First-principles data

- RbSr(CO$_{3}$)F in P$\bar{6}$m2: PBE density 3.47 g/cm³, energy relative to competing phases -19 meV per atom, E$_{coh}$ 5.40 eV per atom
- SbPSO$_{7}$ in P1: r2SCAN+rVV10 density 3.56 g/cm³, E$_{coh}$ 4.67 eV per atom